Crystal, Symmetry, Case, Theory, Bader charge on a single O atom at 2.7 Å from the defect centre [e], Mean Bader charge on 2 O atoms at 2.8 Å from the defect centre [e], Bader charge on a single O atom at 3.0 Å from the defect centre [e], Bader charge on a single O atom at 3.1 Å from the defect centre [e], Bader charge on a single O atom at 3.2 Å from the defect centre [e], Bader charge on a single O atom at 3.5 Å from the defect centre [e]
HfZrO4, Pc, "complex of a H interstitial defect and an O-site vacancy, polar orthorhombic phase, alternating Hf/Zr (001) layers, charge state -1, O site coordinated by 2 Hf (2.13–2.25 Å) and 2 Zr (2.13–2.26 Å)", r2SCAN meta-GGA, -1.32, -1.33, -1.35, -1.33, -1.32, -1.32